Computed values

Calculations on ZrTa2Ru3 (space group P4/mmm, no. 123) with DFT (r2SCAN) yield an elastic constant C11 of 391 GPa, an elastic constant C12 of 138 GPa, an elastic constant C13 of 148 GPa, an elastic constant C33 of 276 GPa, an elastic constant C44 of 61.9 GPa and an elastic constant C66 of 73.1 GPa.